First-principles data

compound	case	theory	remark	result
dissociation of adsorbed CHNH2 into CNH2* and H* on Si-terminated t-MoSi2(112) (tetragonal)	-	harmonic transition-state theory on RPBE//rev-vdW-DF2	the surface itself rearranges	log10 k_fwd (s⁻¹) at 200 °C 4.4; log10 k_fwd (s⁻¹) at 300 °C 6.0; log10 k_fwd (s⁻¹) at 400 °C 7.1
amorphous phase of In-Ga-Zn-O with 2:1:1 cation stoichiometry	O atom (bonded to 2 In and 2 Zn; 3.80 Å from the defect) at an O vacancy (charge +2; the missing O was bonded to 2 Ga and 1 Zn; nearest metals Zn at 2.0 Å, Ga at 2.2 Å, Ga at 2.3 Å, Ga at 2.5 Å and Ga at 3.3 Å)	DFT-r2SCAN	not checked against measurements; a learned potential made the glass; without the cell's charged background, about 0.2 eV higher per unit of positive charge; with the core hole its sign may differ	initial-state oxygen 1s core-electron binding energy minus its mean value in the film without defects 0.22 eV; initial-state O 1s core-level binding energy shift relative to the same atom in the defect-free structure 0.00 eV
Ge-Si bond breaking by H2O in the water-solvated GeH(SiH3)2-SiH3 cluster model of SiGe	microsolvated by 3 additional waters, in pure water, direct adduct-free channel	r2SCAN-D4/SMD//B3LYP-D4	this method missed its lab check	Gibbs free energy of the reactant complex relative to the separated reactants at 25 °C 21.0 kJ mol⁻¹; Gibbs free energy of the transition state (Ge–O formation, Ge–Si cleavage, 4 H transfers) relative to the separated reactants at 25 °C 190.4 kJ mol⁻¹; G_rel of the product complex (25 °C, reference: infinitely separated reactants) 38.4 kJ mol⁻¹
reaction Ru(Me-amd)2(CO)2* → Ru(Me-amd)(CO)2* + Me-amd* on Ru(10-15)	Me-amd: N,N'-dimethylacetamidinate	harmonic transition-state theory on r2SCAN+rVV10//rev-vdW-DF2	the same calculation in rev-vdW-DF2 missed its lab check on barriers	log10 k_fwd (s⁻¹) at 200 °C 11.8; log10 k_fwd (s⁻¹) at 300 °C 12.0; log10 k_fwd (s⁻¹) at 400 °C 12.2; log10 of the reverse rate coefficient in s⁻¹ per surface site at 300 °C, for unit coverages of the reacting species -5.5; log10 of the probability of reaction per surface impingement from the gas at 300 °C 0.0
(110) surface of molybdenum with a 2×1 superstructure of oxygen in threefold hollows at half-monolayer coverage	surface Mo atom (bonded to H, O and 10 Mo, and to O of the adsorbate; 1.1 Å below the adsorbate-free surface's top heavy atom) beside the adsorbed product of the step MeOH → OMe* + H* (MeOH dissociates at a bond to H), coverage 0.89 × 10¹⁴ cm⁻²	r2SCAN on r2SCAN+rVV10 geometries	the product may have lower forms	net Bader charge of the molybdenum atom in the ground state 0.71 e; Bader charge of Mo with the core hole (hole charge included) 0.25 e
aqueous conversion of [Co(C2H3O2)(OH)(H2O)4] (octahedral, quartet, ligand bound by 1 carboxyl O) to [Co(C2H3O2)(OH)(H2O)2] (trigonal bipyramidal, quartet, ligand bound by 2 carboxyl O)	balanced by liquid water; ligand, in any protonation state: acetate	ωB97M-V/SMD//B3LYP-D4 with no outer waters	not checked against measurements	standard Gibbs free energy change at 25 °C -5.3 kJ mol⁻¹
a shorted capacitor of tetragonal (P4mm) PbZr0.5Ti0.5O3 (001) between SrO-ended SrIrO3(001) electrodes	17 cation planes thick, ending in (Zr,Ti)O2, ordered alloy, cubic perovskite SrIrO3 strained to fit the film, abrupt single-domain model, planes counted from the interface that the polarization points away from	r2SCAN+rVV10	not checked against measurements	out-of-plane polar cation–anion displacement δz in cation plane 7 0.28 angstrom; out-of-plane polar cation–anion displacement δz in cation plane 8 0.36 angstrom; out-of-plane polar cation–anion displacement δz in cation plane 9 0.27 angstrom; out-of-plane polar cation–anion displacement δz in cation plane 10 0.36 angstrom; out-of-plane polar cation–anion displacement δz in cation plane 11 0.28 angstrom; out-of-plane polar cation–anion displacement δz in cation plane 12 0.36 angstrom
adsorbed Ir atom on C-covered Ir(111) (C coverage 3.9 nm⁻²)	simulation cell of 1.03 nm² in the surface plane	rev-vdW-DF2	the search may have missed a lower arrangement of the layer	Bader net charge Q_ads 0.16 e; ΔWF on adsorption -0.58 eV; harmonic ν_max of the adsorbate 198 cm-1